DFT results

[GGA-PBEsol] hydroxylated m-HfO2(001) surface at a bridging OH coverage of 7.6 nm⁻², band of the Hf-O stretch of O bonded to three Hf (mixed with the antisymmetric Hf-O stretch of OH bonded to two Hf; antisymmetric Hf-O stretch of O bonded to three Hf; the higher in wavenumber of 2 such; one mode per cell) at the reacting site after the step O-H* + O-HfCl3* → (O)2HfCl2* + HCl (earlier: HfCl4 binds at O-H and loses Cl as HCl; one surface proton had also moved), lateral cell size 1.1 nm² (remark: such values missed their lab check in r2SCAN+rVV10; the product may have lower forms; less sure, as it couples to atoms that were held): harmonic normal-mode frequency = 434 cm-1